Computed values

Compound; Space group; Case; Functional; Magnetic moment [Bohr magnetons per atom]
Fe-Co-Pt compound FeCo6Pt7; #12; -; DFT-PBEsol; 1.17
Mn2Rh3Ge (manganese rhodium germanide); #164; 6 GPa; DFT (LDA); 1.47
K2NaUBr6; Fm-3m; -; SOGGA; 0.30
Fe-Al-In compound Fe9Al8In4; #1; under biaxial strain of +2.25% in the (100) plane, other dimensions fixed; DFT-PBEsol; 0.78